Calculated properties

r2SCAN+SOC predicts that TiZrNb2Si2 [I4mm] has a volume of 17.3 Å³ per atom.
PBEsol predicts that CoAl4 [R-3m] has a volume of 14.5 Å³ per atom.
PBEsol gives CaHg [Cmcm] a volume of 27.3 Å³ per atom.
r2SCAN predicts that SrPb2Te3 [P-3m1] has a volume of 36.0 Å³ per atom.